First-principles data

Formula	Space group	Case	Theory	Remark	Result
InGa4P2As3	Imm2, #44	-4.5% biaxial strain in (001), no Poisson relaxation	r2SCAN+rVV10	-	calculated energy gap 1.22 eV
Cs3H2F	Cmcm	-	evGW0@r2SCAN	-	calculated E_g^dir 5.384 eV; median energy of optical transitions 14.01 eV
Co8NiAg	P3m1, #156	biaxially strained by +3% in the (11-20) plane	PBEsol	-	strain component in the direction normal to (11-20) -1.955 %
As2SO2	C2, #5	+4.5% biaxial strain in (001), no Poisson relaxation	HSE06+BSE	-	E_b (lowest direct exciton) 0.754 eV; lowest bright exciton energy 3.132 eV; n_BSE(589 nm) 2.388
ordered Sn0.5Si2.5N4	F-43m, #216	-	PBEsol	without LO-TO splitting	ω_max(Γ) 1023 cm-1
MgSnBi2	I-42d, #122	pressure: 3 GPa	mBEEF	-	calculated energy gap 0.00 eV
Sr3Ta2O8	R-3m	-2% uniaxial strain along [1-100]	revTPSS	doubtful: the cells may differ in a second way, such as a distortion that only some of them made, so their differences needn't come from the stated change	calculated energy gap 4.25 eV
EuNi4Sb2	I4/mcm	-	HSE06	doubtful: it includes the strain energy of another functional's geometry	E − E(R-3m) -29.46 meV per atom
ScGaO3	P6_3/mmc, #194	-	r2SCAN	-	calculated energy gap 2.71 eV
IrAg2Cu2Al5	Cm, #8	-	PBEsol	-	E_form -0.29 eV per atom
Pb2H3I	P-3m1, #164	-	PET-OMat-S (machine-learned potential)	without LO-TO splitting	ω_max(Γ) 727 cm-1
Mg2ZrSnO6	R3, #146	-	HLE17	-	electron band mass 1.25 m₀